Calculated properties

optB88-vdW//rev-vdW-DF2 gives the reaction chain-C6* → CCCCC* + C* on Al/Co-terminated CoAl(110) (chain-C6: a chain of bare carbon atoms) (remark: the same calculation in rev-vdW-DF2 missed its lab check) an activation barrier from the adsorbed reactant of 1.47 eV.

r2SCAN-D4//ωB97X-D3(BJ) gives gaseous FeBr2(CO)2 (name: dibromodicarbonyliron) (remark: not checked against measurements; a ground state's spin is unsure) an adiabatic ionization energy of 8.61 eV.

ωB97M-V with measured sublimation enthalpies and rev-vdW-DF2's formation energy of the solid predicts that the reaction 31 NiCp(NO)(g) + 6 Si2Cl6(g) + 67/2 H2(g) → Ni31Si12(s) + 31 CpH(g) + 31 NO(g) + 36 HCl(g) (remark: this method missed its lab check) has a reaction enthalpy at 298 K of -12.28 eV.

DFT-r2SCAN gives an O atom (bonded to 1 In, 2 Ga and 1 Zn; 3.93 Å from the defect) at interstitial H (charge -1; as H on metal; nearest metals In at 1.8 Å, Zn at 1.9 Å, Zn at 2.1 Å, Zn at 2.3 Å and In at 3.2 Å) in amorphous InGaZnO4 (cooled at 3 K/ps) (remark: not checked against measurements; a learned potential made the glass; usually not the lowest form at this charge; includes a lasting rearrangement of the glass; without the cell's charged background, about 0.2 eV higher per unit of positive charge; with the core hole its sign may differ) an initial-state O 1s binding-energy shift (relative to its element's mean in the defect-free film) of 0.35 eV and an initial-state O 1s binding-energy shift (relative to the same atom without the defect) of 0.23 eV.

rev-vdW-DF2 predicts that CHOH_ads → HCO_ads + H_ads on silicon-terminated TaSi2(10-12) (remark: this method missed its lab check; the surface itself rearranges) has an activation barrier from the adsorbed reactant of 0.46 eV.

LAK on r2SCAN geometries predicts that a Zn atom (neighbours O at 1.94, 2.00, 2.03, 2.07 and 2.12 Å; nearest metal Ga at 2.72 Å; 3.64 Å from the defect) at interstitial H (charge 0; as H on metal; nearest metals Zn at 1.7 Å, Ga at 1.9 Å, In at 2.9 Å, Ga at 3.1 Å and In at 3.1 Å) in amorphous In-Ga-Zn oxide (In:Ga:Zn = 2:2:1) (remark: a learned potential made the glass; the structure isn't a minimum in HSE06; this form is never the stable one in HSE06) has a net s spin on the atom (in its PAW sphere) of -0.001 electrons, a net p spin on the atom (in its PAW sphere) of -0.001 electrons and a net d spin on the atom (in its PAW sphere) of 0.014 electrons.

one-shot HSE06 on r2SCAN+rVV10 orbitals and geometries predicts that a free-standing (001) slab of polar orthorhombic (Pca21) ZrO2 with 6 cation layers (polar axis c, 1×2 cell, with 2 × (OH⁻ added on the positive face and H⁺ added on the negative face), doped with 2 N for O and 1 O vacancy per 53 Å² cell, dopants in the outermost cation layer at the polarization's negative face) (remark: the same calculation in r2SCAN+rVV10 missed its lab check; the doped film is only metastable with the dopants in the middle) has a segregation energy from the film's middle (negative if favorable) of -1.096 eV per N.

ωB97M-V//ωB97X-D3(BJ) gives gaseous IF6 (name: iodine hexafluoride) (remark: not checked against measurements; unsure, as CCSD(T) disagrees) a vertical ionization energy of 11.11 eV and an adiabatic ionization energy of 10.45 eV.

RPBE predicts that an ordered alloy with Te substituting for 1 of 16 Si atoms in Si (elemental silicon) (space group Fd-3m, no. 227) (neutral Si15Te cell of symmetry F-43m, in shear on (111) along [11-2], other stresses relaxed) has a true shear stress (at 1.4% shear strain) of 0.45 GPa, a true shear stress (at 3.5% shear strain) of 1.03 GPa, a true shear stress (at 7% shear strain) of 1.71 GPa, a true shear stress (at 10.5% shear strain) of 2.31 GPa, a true shear stress (at 14% shear strain) of 2.93 GPa and a true shear stress (at 17.5% shear strain) of 3.50 GPa.

PBE0-D3(BJ)//ωB97X-D3(BJ) gives the gas-phase dissociation In(iPr-fmd)2 → In(iPr-fmd) + iPr-fmd (iPr-fmd: N,N'-diisopropylformamidinato) (remark: not checked against measurements) a bond dissociation energy at 0 K of 1.50 eV.

DFT-r2SCAN gives palladium at the Σ5 (310)[001] symmetric tilt grain boundary in fcc copper (substituting for Cu 2.1 Å from the boundary plane, one solute atom per 0.81 nm²) (remark: this method missed its lab check) a segregation energy from a substitutional site in bulk Cu (negative if bound) of -0.08 eV.

B3LYP-D4/C-PCM with 12 explicit outer waters predicts that [Sr(C2H4O7P2)(H2O)5]²⁻ in aqueous solution (square antiprismatic, singlet, ligand bound by 1 alcohol OH and 2 phosphoryl O, protonated at coordinated alcohol O; ligand, in any protonation state: 1-hydroxyethane-1,1-diphosphonate) has a mean bond length from Sr to the ligand's phosphoryl O of 2.604 Å, a mean bond length from Sr to the ligand's alcohol OH of 2.628 Å, a mean bond length from Sr to water of 2.667 Å, a number of hydrogen bonds donated to the outer waters of 5 and a number of hydrogen bonds accepted from the outer waters of 14.

ωB97M-V//ωB97X-D3(BJ) predicts that the gas-phase ion-pair formation e⁻ + GeHMe2 → GeHMe⁺ + CH3⁻ + e⁻ (remark: not checked against measurements) has a thermochemical threshold energy at 0 K of 10.36 eV.

r2SCAN + SOC predicts that B2 MgAu (space group Pm-3m, no. 221) (r2SCAN structure) has a mean Fermi velocity of 14.1 ×10⁵ m/s.

DFT (LDA) predicts that perovskite SrTiO3 with 1 V_Ti + 2 V_O per 4 f.u. (lowest arrangement found, stress-free, space group Cm, pseudocubic axes a ≤ b ≤ c) (remark: not checked against measurements; functionals disagree on whether it's polar; the cell is polar, so this may be a frozen ferroelectric's response; omits the quantum motion that keeps real SrTiO3 non-polar; includes local shifts around the defects) has an ionic polarization from formal charges of 16.1 μC/cm².

HSE06 on r2SCAN geometries predicts that an In atom (bonded to 6 O at 2.16 to 2.29 Å) in amorphous In-Ga-Zn oxide (In:Ga:Zn = 2:1:2) (defect-free, quenched sample 3) (remark: such values missed their lab check, which had only other elements; a learned potential made the glass) has a quadrupole coupling C_Q of ¹¹⁵In of 140 MHz.

optB88-vdW//rev-vdW-DF2 predicts that Al(hfac)(CH3) adsorbed on Al-terminated θ-CuAl2(001) (hfac: hexafluoroacetylacetonate) (remark: the same calculation in rev-vdW-DF2 missed its lab check) has a formation energy (against Al(s), CH4(g), H2O(g), HF(g) and H2(g)) of 5.49 eV.

DFT-PBEsol gives the Cu(111) / Ir(111) heterojunction, both fcc (listed from the bottom up, coherent, strained by up to 3.8%, close-packed rows parallel) (remark: the same calculation in r2SCAN missed its lab check; an idealized interface) a work of adhesion (between the lower Cu and the upper Ir) of 4.00 J/m².

LAK on r2SCAN geometries gives an O atom (bonded to 1 In and 2 Ga; 2.74 Å from the defect) at interstitial H (charge -1; as H on metal; nearest metals Ga at 1.6 Å, Ga at 2.6 Å, Ga at 3.1 Å, Ga at 3.2 Å and Ga at 3.3 Å) in a-In-Ga-O (cation ratio In:Ga = 1:5) (remark: such values missed their lab check; a learned potential made the glass; usually not the lowest form at this charge) a quadrupole coupling C_Q of ¹⁷O of 4.17 MHz.

optB86b-vdW on r2SCAN geometries gives silicon impurity atoms dissolved in MoN (molybdenum mononitride) (space group Pnma, no. 62) (rich limits set by the pure elements or spontaneous vacancies, ignoring other compounds) (remark: not checked against measurements; the perfect host can distort, which makes this less sure; this route is in doubt) an equilibrium activation energy of diffusion as an interstitial, from its most stable site (Mo-rich) of 6.12 eV and an equilibrium activation energy of diffusion as an interstitial, from its most stable site (N-rich) of 7.19 eV.

rev-vdW-DF2 gives the band of the antisymmetric Mo-O stretch of O bonded to three Mo (the higher in wavenumber of 2 such; 8 modes per cell) on Mo(110), with half a layer of O in threefold hollows (2×1) (1.1 nm² cell) (remark: such values missed their lab check in r2SCAN+rVV10) a harmonic wavenumber (intensity-weighted mean) of 437 cm-1.

ωB97M-V/SMD//B3LYP-D4 gives the second intermediate in the aqueous cleavage of the Si-O bond of Si(OPO(OH)2)(OSiH3)2-OSiH3 (a cluster model of SiO2) by H3PO4 (3 further explicit waters, etchant at 1 mol/L, associative path; at this point: adduct) a Si-O Wiberg bond order (bond to the leaving group) of 0.70, an intrinsic atomic orbital charge on the central Si of 1.89 e and an intrinsic atomic orbital charge on the leaving O of -1.00 e.

r2SCAN on r2SCAN+rVV10 geometries predicts that reacted EtCOOH (turned into C4H9O2 (with CH3 from the slab, on Si)) on amorphous SiO2 with 4.1 Si-CH3 per nm² (coverage 0.69 per nm²) (remark: one small patch, and a learned potential made the glass; other products may be lower) has a shift of the vacuum level by the adsorbate (relative to the adsorbate-free surface) of 0.10 eV.

RPBE at r2SCAN's lattice predicts that Al on Ga's site next to interstitial N in wurtzite GaN (space group P63mc) (charge -1, C1 symmetry, local vibrational mode: the 3rd highest of 8, mostly of atoms other than the defect's N and Al) (remark: may lie within the host's longitudinal optical band) has a harmonic wavenumber of 746 cm-1.